Calculated properties

r²SCAN+rVV10 run on Y2GeTe4 in Imma, No. 74 finished: formation energy = -1.14 eV per atom
r²SCAN run on V3PtC2 in P6_3/mmc, No. 194 finished: formation energy = -0.61 eV per atom
r²SCAN run on YZrO2N in Ibca, No. 73 finished: formation energy = -3.08 eV per atom
r²SCAN run on ThCo2Tl in Pmma, No. 51 finished: formation energy = -0.09 eV per atom
r²SCAN+rVV10 run on BiB2Se6 in P1, No. 1 finished: formation energy = -0.21 eV per atom
r²SCAN+rVV10 run on Ti2VSiP5 in P4/nmm, No. 129 finished: formation energy = -0.65 eV per atom
r²SCAN+rVV10 run on AgAuRu2Se5 in P2_1/c, No. 14 finished: formation energy = -0.35 eV per atom
r²SCAN+rVV10 run on Ag2TeO2 in P21 finished: formation energy = -0.48 eV per atom
r²SCAN run on ZnO in P6_3/mmc, No. 194 finished: formation energy = -1.49 eV per atom [observed: ZnO (wurtzite, P63mc): formation enthalpy -350.5 kJ/mol (298.15 K)]
r²SCAN run on Ni3Pt2O7 in P-1, No. 2 finished: formation energy = -0.76 eV per atom
r²SCAN run on Y2PaRh2 in C2/c, No. 15 finished: formation energy = -0.77 eV per atom
r²SCAN run on YIn3O3 in P6/mmm, No. 191 finished: formation energy = -1.86 eV per atom